First-principles data

Y2Se3 (space group P-3m1, trigonal) was studied in GW (G₀W₀@r2SCAN), where its computed band gap equals 2.15 eV.
Within r2SCAN meta-GGA, ordered ZnSiAs0.5P1.5 (space group C2, monoclinic) is found to have a mean distance from P to its 4 nearest neighbours of 2.314 Å and a mean distance from As to its 4 nearest neighbours of 2.392 Å.
Within DFT (PBEsol), KPd2P2 (space group I4/mmm, tetragonal) is found to have a computed band gap of 0.00 eV.
ordered Hg0.25Zn0.75Te0.5S0.5 (space group Cm, monoclinic) was studied in r2SCAN meta-GGA, where its mean electron effective mass equals 0.12 m_e.